DFT results

[r2SCAN+rVV10] threefold-coordinated (sp²) amorphous BN, reaction B-N + HCl → B-Cl + H-N of one molecule with one B-N bond, at one 1.47 Å bond picked as typical, with the attacked B bonded to 3 N, and the leaving N to 3 B at angles of 110° and 122° to the bond, in the product (remark: the glass is a bond-switching model; the molecule splits at another bond first): net Bader charge of the boron atom under attack = 2.23 e, Bader charge of the leaving nitrogen = -1.91 e, atoms-in-molecules (AIM) net charge of the molecule's chlorine = -0.72 e, net atomic charge of the transferred H from Bader analysis = 0.42 e